Calculated properties

compound, space group, system, theory, remark, result, measured
SrZn2Ge2, I4/mmm, "neutral Ge vacancy, Ge-rich", DFT (r2SCAN), -, unrelaxed formation energy 1.38 eV, -
ordered Sn0.875Ge0.125O2, "Immm, no. 71", Al_Ge, hybrid DFT (HSE06), further charges may be stable, transition level above valence band (0/-1) 0.64 eV; transition level below conduction band (0/-1) 2.20 eV, -
β-V2O5, -, "(1 0 2) slab, terminated by O over V, O, O, O, 2 O, 2 V, 2 O, V and O, from the bulk band edges", r2SCAN+rVV10, -, electron affinity 7.0 eV, V2O5 (Pmmn): electron affinity = 6.46 eV
MgSnP2, I-42d, "(101) surface, ending in half a plane of P over Mg, P and Sn, from the bulk band edges", hybrid DFT (HSE06), -, ionization potential 5.2 eV, -
B2 GdCu, -, "(1 1 0) slab, terminated by GdCu over GdCu", DFT (r2SCAN), -, tensile surface stress averaged over directions 1.4 N/m, -
tetragonal SiS2, -, Cl_S, hybrid DFT (HSE06), -, transition level above valence band (+1/0) 2.66 eV; transition level below conduction band (+1/0) 1.54 eV; transition level above valence band (0/-1) 3.02 eV; transition level below conduction band (0/-1) 1.18 eV, -
monoclinic Ga2O3, -, nearest-neighbor Ge_Ga–Mg_Ga pair, hybrid DFT (HSE06), -, transition level above valence band (+1/0) 0.47 eV; transition level below conduction band (+1/0) 3.71 eV, -
InSb2S4Cl, "C2/m, no. 12", Va_In, r2SCAN+rVV10 with HSE06 band edges, further charges may be stable, unpaired electrons (charge +3) 0.00; unpaired electrons (charge +2) 1; unpaired electrons (charge +1) 0.00; unpaired electrons (charge -3) 0.00, -
CuMg2GaSe4, "I-42m, no. 121", Va_Cu, r2SCAN with HSE06 band edges, -, transition level above valence band (0/-1) 0.14 eV; transition level below conduction band (0/-1) 2.07 eV, -
zinc-blende AlAs, -, "diffusion of the Fe_Al-Va_Al complex, triply negative, unpaired electrons: 5", DFT (r2SCAN), -, migration barrier (in all three dimensions) 1.64 eV; top of the highest hop in which the guest moves 0.96 eV, -
ordered Cd0.125Zn0.875Se, "F-43m, no. 216", "(1 0 0) slab, terminated by half a plane of Zn over 4 Se", DFT (r2SCAN), -, outer atoms move out from slab middle (Zn) -1.21 Å, -
Y4RhIr2, "R-3m, no. 166", "(01-12) slab, terminated by Rh over 2 Y", DFT (r2SCAN), -, work function 3.2 eV, -
CeCoAl, C2/m, "(001) surface, ending in Ce over CoAl", DFT (r2SCAN), -, work function 2.5 eV, -
ZrCuGa2, "P4/mmm, no. 123", "(1 1 1) slab, terminated by ZrCuGa2 over ZrCuGa2", DFT (r2SCAN), -, work function 4.0 eV, -
NiAs-type NiTe, "P63/mmc, no. 194", "(10-10) slab, terminated by Te over 2 Ni", DFT (r2SCAN), -, tensile surface stress averaged over directions 2.6 N/m, -
Ca2W3O8, "Cm, no. 8", "(2 2 -3) slab, terminated by Ca2WO4 (out of Ca2W3O8) over Ca2W3O8, from the bulk band edges", r2SCAN+U, -, ionization potential 3.9 eV, -
MgSeO4, "Cmcm, no. 63", Al_Mg, hybrid DFT (HSE06), further charges may be stable, transition level above valence band (+1/-1) 4.30 eV; transition level below conduction band (+1/-1) 1.04 eV, -
ordered Mg0.5Hg0.5Te, "I-42d, no. 122", "Li_Hg, optimal growth conditions for forming the defect", r2SCAN+rVV10 with HSE06 band edges, further charges may be stable, formation energy with Fermi level at valence band top (charge +1) 1.11 eV; formation energy with Fermi level at valence band top (charge 0) 0.99 eV; formation energy with Fermi level at valence band top (charge -1) 1.06 eV, -
Ba3TiS5, I4/mcm, "(110) surface, ending in half a plane of Ba2S2 over Ba", r2SCAN+rVV10, -, outer atoms move out from slab middle (Ba) -0.38 Å; outer atoms move out from slab middle (S) 0.02 Å, -
CsAlCl4, "Pnma, no. 62", "(0 0 1) slab, terminated by Cl over Cl and CsCl2, from the bulk band edges", r2SCAN+rVV10, -, electron affinity 1.9 eV, -
SrAl2S4, "Cccm, no. 66", "(0 2 3) slab, terminated by AlS over S", DFT (r2SCAN), -, outer atoms move out from slab middle (Al) -1.13 Å; outer atoms move out from slab middle (S) 0.05 Å, -
RhSeBr, "C2/m, no. 12", -, hybrid DFT (HSE06), -, calculated layer band gap 2.34 eV, -
C18H12Lu2O14, "P-1, no. 2", "N_O, Wyckoff position 2i (0.03, 0.54, 0.62)", r2SCAN+rVV10 with HSE06 band edges, -, transition level above valence band (0/-1) 2.75 eV; transition level below conduction band (0/-1) 1.58 eV, -
zinc-blende SiGe, F-43m, "P on Si's site next to a vacancy of Si, an ordered alloy", DFT (r2SCAN), P_Si–v_Si(-1) can rearrange into a lower defect; P_Si–v_Si can rearrange into a lower defect; P_Si(+1) can rearrange into a lower defect, binding energy (positive if they attract) (P_Si(+1) + v_Si(-2) → P_Si–v_Si(-1)) 0.76 eV, -
Mn5Fe3, "Cmmm, no. 65", "(0 1 0) slab, terminated by 4 Mn over MnFe3", DFT (r2SCAN), -, work function 4.6 eV, -
Pd5SbSe2, "I4/mmm, no. 139", -, r2SCAN+rVV10, -, layer strain when freed -0.3 %; layer spacing in the crystal 8.86 Å; shortest contact between layers 3.58 Å, -
ordered Cd0.2Zn0.8Se, "R3m, no. 160", "H_i, optimal growth conditions for forming the defect", r2SCAN with HSE06 band edges, -, formation energy with Fermi level at valence band top (charge +1) 0.90 eV; formation energy with Fermi level at valence band top (charge 0) 2.75 eV; formation energy with Fermi level at valence band top (charge -1) 3.55 eV, -
Ca3Te2, "R-3m, no. 166", -, r2SCAN+rVV10, -, exfoliation energy 82.6 meV/Å²; exfoliation energy 275 meV/atom; exfoliation energy from a better stacking 84.7 meV/Å²; layer states at Fermi level 0.68 per eV per atom; layer work function 3.72 eV, -
rhombohedral BiI3, -, Va_Bi, hybrid DFT (HSE06), further charges may be stable, transition level above valence band (+3/+1) 0.24 eV; transition level below conduction band (+3/+1) 2.84 eV; transition level above valence band (+1/-1) 0.99 eV; transition level below conduction band (+1/-1) 2.09 eV; transition level above valence band (-1/-3) 1.39 eV; transition level below conduction band (-1/-3) 1.69 eV, -
ZrPtAl, P-62m, "(0001) surface, ending in Pt2Al3 over Zr3Pt", DFT (r2SCAN), -, work function 4.8 eV, -
CaPt3O6, "Cmmm, no. 65", self-trapped hole polaron, DFT (r2SCAN), no self-trapped carrier was found, trapping energy 0.00 eV, -
CdGa4Sb4Se, "R3m, no. 160", "N_Se, optimal growth conditions for forming the defect", r2SCAN+rVV10 with HSE06 band edges, -, formation energy with Fermi level in mid gap 1.58 eV, -